We ran GGA-PBEsol on hexagonal delafossite CuYO$_2$ and found that its ΔE$_f$ is -2.4 eV atom⁻¹. We ran mBEEF on AlCrTaC in #186 (remark: doubtful: it includes the strain energy of another functional's geometry) and found that its ΔE$_f$ is -0.2 eV atom⁻¹.